Simulation summary

1. ZrPt [Cmcm], r2SCAN structure, axes a < c < b: r2SCAN + Boltzmann transport with a constant mean free path (remark: not checked against measurements; the lattice has imaginary phonons at 295 K in one or more functionals) transverse orbital magnetoresistance Δρ/ρ (averaged over three axes, with field times mean free path at 100 T nm) 1.8 %, transverse orbital magnetoresistance Δρ/ρ (averaged over three axes, with field times mean free path at 1000 T nm) 38 %, longitudinal orbital magnetoresistance Δρ/ρ (averaged over three axes, with field times mean free path at 100 T nm) 0.75 %, longitudinal orbital magnetoresistance Δρ/ρ (averaged over three axes, with field times mean free path at 1000 T nm) 14 %
2. amorphous Ga-Zn oxide (Ga:Zn = 2:1), Ga atom (neighbours O at 1.82, 1.87, 1.88 and 2.26 Å; H at 1.79 Å; nearest metal Zn at 2.90 Å; 1.76 Å from the defect) at an O vacancy holding one H (charge +1; as H on metal; the missing O was bonded to 3 Ga; nearest metals Ga at 1.8 Å, Ga at 2.0 Å, Ga at 2.3 Å, Zn at 3.2 Å and Ga at 3.3 Å): r2SCAN meta-GGA (remark: not checked against measurements; a learned potential made the glass; without the cell's charged background, about 0.2 eV higher per unit of positive charge; with the core hole its sign may differ) initial-state Ga 1s binding-energy shift (relative to its element's mean in the defect-free film) 0.34 eV, initial-state Ga 1s binding-energy shift (relative to the same atom without the defect) 0.53 eV
3. interstitial O at the Σ7 (321)[-111] symmetric tilt grain boundary in CsCl-type RuAl, solute concentration per unit boundary area: 1.0 nm⁻²: r2SCAN meta-GGA (remark: not checked against measurements) segregation energy from the same sort of site in bulk RuAl (negative if bound) (most stable site) -1.01 eV
4. C_BV_N centre in freestanding single-layer hexagonal BN: rev-vdW-DF2 (remark: the conduction band edge is a weakly bound state; an unsure charge correction; such values missed their lab check) transition level below conduction band (-1/-2) -0.85 eV
5. (101)-oriented α-cristobalite SiO2 with a single-silanol surface concentration of 4.9 × 10¹⁴ cm⁻², O atom (in C2H6AlO3; bonded to 2 O) of the adsorbed product of the step O-AlMe2* + O3 → O-AlMe(CH2-OOOH)* (earlier: AlMe3 monomer binds at O-H and loses Me as CH4), coverage 0.61 × 10¹⁴ cm⁻²: r2SCAN ΔSCF on r2SCAN+rVV10 geometries (remark: its lab check passed, but had no case like this; the product may have lower forms; less sure, as electrons probably drifted into a level that the hole pulls down) core-level O 1s binding energy (from the vacuum level of the adsorbate-free surface, calibrated to one measured line) 540.41 eV, core-level O 1s binding-energy shift (relative to the substrate's own line) 2.44 eV, final-state (screening) part of the O 1s shift (relative to the substrate's own line) -0.24 eV
6. gas-phase dissociative electron attachment e⁻ + LaCp3 → LaCp2 + Cp⁻: ωB97M-V//ωB97X-D3(BJ) (remark: not checked against measurements) thermochemical threshold energy at 0 K 2.60 eV
7. beta-gallia, Ni_Ga, charge 0, spin 1/2, on the Ga site with 6 O at a mean 2.00 Å, about C1 symmetry, nucleus: O with 3 Ga at 1.85 to 2.03 Å and 1 Ni at 2.12 Å, 2.12 Å from the atom with the most spin: HSE06 hybrid DFT isotropic ¹⁷O hyperfine coupling a -48.9 MHz, axial ¹⁷O hyperfine coupling b (A∥ = a + 2b) -12.8 MHz, quadrupole coupling eQVzz/h of ¹⁷O -2.59 MHz, field-gradient asymmetry η 0.47, net spin on the atom (in its Voronoi cell) 0.071 electrons, net s spin on the atom (in its PAW sphere) 0.006 electrons
8. reaction AlH(acac)* → Al(acac)* + H* on Al/Ir-terminated IrAl(110), acac: acetylacetonate: rev-vdW-DF2 (remark: this method missed its lab check; a bond is so stretched that an adsorbate may be little more than its pieces) activation barrier from the adsorbed reactant 0.18 eV
9. a free-standing (100) film of 12 cation layers cut from monoclinic (P21/c) ZrO2, bare: r2SCAN+rVV10 (remark: not checked against measurements; the k-mesh can miss a band edge) electron affinity (from the bulk band edge, mean of both faces) 3.62 eV
10. Mo(110) surface with a 1/2 ML (2×1) oxygen overlayer in threefold sites, C atom (in C2H5; bonded to 3 H and C) of reacted AlEt3 (split into C4H10Al (on O) and C2H5 (on Mo)), coverage 0.89 × 10¹⁴ cm⁻²: r2SCAN on r2SCAN+rVV10 geometries (remark: other products may be lower) Bader charge of C (ground state) -0.04 e, Bader charge of C (with the core hole, counting its charge) -1.12 e, adsorbate's gain of Bader electrons with the core hole (which overstates the charge transfer) 0.46
11. amorphous InZnO_x (In/Zn = 1/2), Zn atom (bonded to 5 O at 1.96 to 2.34 Å), quenched structure 2, no defects: LAK on r2SCAN geometries (remark: such values missed their lab check; a learned potential made the glass) quadrupole coupling C_Q of ⁶⁷Zn -18.5 MHz
12. InGaZnO4 (indium gallium zinc oxide) [P2/m, #10], O_i–H_i pair, Ga and Zn ordered in rows, charge +1, on the O site with 1 Ga at 1.94 Å and 3 In at 2.21 to 2.23 Å, atom: Ga with 5 O at 1.86 to 2.11 Å, 2.4 Å from the defect: r2SCAN ΔSCF (remark: such values missed their lab check, which had only other elements) core-level Ga 2p binding-energy shift (relative to the perfect crystal) 0.61 eV, initial-state part of the Ga 2p shift (relative to the perfect crystal) 0.60 eV, final-state (screening) part of the Ga 2p shift (relative to the perfect crystal) 0.01 eV